First-principles data

With BEEF-vdW, we obtain for Mg substituting for Cd in CdIn2O4 (I41/amd) (1 in 4) (remark: doubtful: it includes the strain energy of another functional's geometry) an energy of substitution of -2.96 eV.